Crystal, Space group, System, Theory, Remark, Result
hydroxylated α-Al2O3(0001) slab carrying 15.3 bridging OH groups per square nanometer of surface, -, "Zr atom (in a molecule with no bond to the surface; bonded to 3 N and 5 C) of intact adsorbed ZrCp(NMe2)3, coverage 0.73 per nm²", PBEsol ΔSCF on r2SCAN+rVV10 geometries, not checked against measurements; less sure for a transition metal in a compound, core-level Zr 3d5/2 binding-energy shift (relative to Zr bonded to 3 N and 5 C in gaseous ZrCp(NMe2)3) -0.87 eV
formation of AlI2* and I* from AlI3* on the Al/Sc-terminated Al3Sc(111) slab with Cl preadsorbed at an areal density of 8.6 nm⁻², -, 1.16 nm² cell, r2SCAN+rVV10//rev-vdW-DF2, the same calculation in rev-vdW-DF2 missed its lab check on clean surfaces' barriers; the saddle has no imaginary mode on a rigid slab; it binds differently on the clean surface, "energy of the transition state less that on the clean surface, both relative to the gas 2.58 eV"
HZO (HfZrO4), #7, "silicon substituting for hafnium complexed with aluminum substituting for hafnium, polar orthorhombic phase, Hf and Zr in alternate (001) planes, charge 0, spin 1/2, about C1 symmetry, nucleus: Si with 4 O at 1.67 to 1.70 Å, part of the defect, 2.86 Å from the atom with the most spin", PBEsol on HSE06 geometries, "a lower, rearranged state exists", net spin on the atom (in its Voronoi cell) -0.001 electrons
all-amorphous SiO2-on-InGaZnO4 stack, -, "O atom (bonded to 1 H at 0.97 Å, 1 Zn at 2.11 Å and 2 In at 2.20 to 2.42 Å; bonded to the added H; 2.0 Å into the amorphous InGaZnO4 from the interface) at an O vacancy with added H and F (charge +2; 2.9 Å into the amorphous InGaZnO4 from the interface) in a stack", HSE06 ΔSCF, atoms' shifts narrowly missed their lab check; one small model of the interface; includes a wider rearrangement of the stack, core-level O 1s binding-energy shift (relative to the same atom without the defect) 2.00 eV
gas-phase conversion of ReF6 to Re(CH3O)F5 via protonolysis by CH3OH with release of HF, -, -, PW6B95-D3(BJ)//ωB97X-D3(BJ), the same calculation in ωB97M-V missed its lab check on activation energies; strong spin-orbit coupling is left out, "activation enthalpy at 298 K (from separated reactants, doublet path) 32.4 kJ/mol"
non-crystalline In–Ga–Zn oxide with [In]:[Ga]:[Zn] = 3:2:1, -, "In atom (bonded to 5 O at 2.07 to 2.28 Å), defect-free, quenched sample 6", r²SCAN, "such values missed their lab check, which had only other elements; a learned potential made the glass", quadrupole coupling C_Q of ¹¹⁵In -213 MHz; field-gradient asymmetry η 0.70
reaction Rh(cyclo[CH2CHCHCHCHCH])(MeCp)* → Rh(MeCp)* + cyclo[CH2CHCHCHCHCH]* on Rh(100), -, -, harmonic transition-state theory on rev-vdW-DF2, "this method missed its lab check on barriers; a ligand is bound by another atom than usual; an adsorbate's ring lies on the surface, and has nearly left its metal; the barrier may be too low, as DFT didn't follow the whole path", "log10 of the backward rate constant in s⁻¹ (300 °C, per site at unit coverages) 5.5"
solid Cd(C6H12N2)(Me)2 (C6H12N2 has SMILES C1CN2CCN1CC2), -, "molecular crystal, space group Pnma, 4 formula units per primitive cell", rev-vdW-DF2, "this method missed its lab check on differences between like compounds; melting and decomposition are ignored; this method overstates metal-organics' vapor pressures, on average over tenfold; a very soft mode may overstate the entropy and pressure; this functional's sublimation energies depend on the pseudopotentials", log10 of the vapor pressure in Pa (25 °C) -2.7; log10 of the vapor pressure in Pa (75 °C) 0.0; log10 of the vapor pressure in Pa (125 °C) 1.9; log10 of the vapor pressure in Pa (175 °C) 3.5; sublimation temperature at a vapor pressure of 1 Torr 404 K
gas-phase conversion of SiCl(CH3)3 to SiClI(CH3)2 via protonolysis by HI with release of CH4, -, -, transition-state theory with Eckart tunneling on ωB97M-V//ωB97X-D3(BJ), this method missed its lab check on rates, "log10 of the rate constant in cm³ molecule⁻¹ s⁻¹ (100 °C, high-pressure limit) -34.4; log10 of the rate constant in cm³ molecule⁻¹ s⁻¹ (200 °C, high-pressure limit) -30.0; log10 of the rate constant in cm³ molecule⁻¹ s⁻¹ (300 °C, high-pressure limit) -27.1; log10 of the rate constant in cm³ molecule⁻¹ s⁻¹ (400 °C, high-pressure limit) -25.0"
(101) surface of α-cristobalite SiO2 with 4.9 Q³ silanols per nm², -, "reaction O-H* + SiMe3(NHSiMe3) + H2O → O-SiMe3* + SiMe3(NH2) + H2O (first ligand exchange), 1.63 nm² cell", rev-vdW-DF2//r2SCAN+rVV10, r2SCAN+rVV10 missed its lab check on barriers; a lower path may exist, "activation barrier (from the adsorbed state) 0.97 eV; transition-state energy (relative to the separated reactants) -0.53 eV; reverse barrier (from the adsorbed products) 1.69 eV; overall barrier (largest rise from any state to a later one, desorption included) 1.50 eV"
gas-phase reaction between VOCl3 and BCl3 yielding the addition product V(BCl2O)Cl4, -, -, transition-state theory with Eckart tunneling on PW6B95-D3(BJ)//ωB97X-D3(BJ), not checked against measurements; may be far slower at low pressure, "log10 of the rate constant in cm³ molecule⁻¹ s⁻¹ (100 °C, high-pressure limit) -22.5; log10 of the rate constant in cm³ molecule⁻¹ s⁻¹ (200 °C, high-pressure limit) -21.0; log10 of the rate constant in cm³ molecule⁻¹ s⁻¹ (300 °C, high-pressure limit) -20.0; log10 of the rate constant in cm³ molecule⁻¹ s⁻¹ (400 °C, high-pressure limit) -19.3"
tetragonal hafnium silicate (HfSiO4), #141, "antisite silicon on the hafnium sublattice complexed with antisite silicon on the hafnium sublattice, charge +3, C1 symmetry, local vibrational mode: the 2nd highest of 4 found about its light atoms, in a phonon gap", r²SCAN, "its lab check passed, but had no case like this; further local modes may be missing", isotope shift of the harmonic wavenumber (³⁰Si in place of ²⁸Si at both of the defect's Si) -5.0 cm-1